Computed values

Crystal & Space group & Method & Formation energy [eV atom⁻¹] \\
\hline
AsSbSe3 & Pnma & r2SCAN+rVV10 & -0.20 \\
BeHg2Te3 & Cc & DFT (r2SCAN) & -0.27 \\
Na3BaGe3 & C2/m & DFT (r2SCAN) & -0.34 \\
PtS5Y6 & C2/m & DFT (r2SCAN) & -2.12 \\
MgPd6Tl & Fm-3m & DFT (r2SCAN) & -0.33 \\
CuGaSr2 & R3m & optB86b-vdW & -0.26 \\
3R-LiS2Ti & - & r2SCAN+rVV10 & -1.64 \\
N4Sc2Zr3 & P-3m1 & DFT (PBEsol) & -1.80 \\
Ni7O12Y & Im-3 & DFT (r2SCAN) & -1.40 \\
O7Sb2Sr2 weberite & - & DFT (r2SCAN) & -2.33 \\
AsRhSb & P21/c & DFT (r2SCAN) & -0.56 \\
Ge2SSe & Pmc21 & r2SCAN+rVV10 & -0.24 \\